Calculated properties

TASK predicts that an As-vacancy defect close to the HfO2-on-InAs(001) interface (InAs termination: In) (site 8.1 Å inside InAs from interface 1, where the upper (001) face of InAs, terminated by cations, meets HfO2, with 4 In nearest neighbours) (remark: one site in one model; one charge is only metastable; includes a wider rearrangement of the stack; not converged with the cell's size; the same calculation in HSE06 missed its lab check) has a thermodynamic charge transition level ε(-1/-3) referenced to the InAs valence band maximum of 1.16 eV and a thermodynamic charge transition level ε(-2/-3) referenced to the InAs valence band maximum of 1.03 eV. TASK gives an As-vacancy defect close to the Al2O3-on-InAs(001) interface (InAs termination: In) (8.2 Å into the InAs from interface 2, the lower cation-terminated (001) face of InAs against Al2O3, at a site bonded to 4 In) (remark: one site in one model; one charge is only metastable; a charge may be bound only by the small cell; the same calculation in HSE06 missed its lab check) a thermodynamic charge transition level ε(-1/-2) referenced to the InAs valence band maximum of 1.38 eV.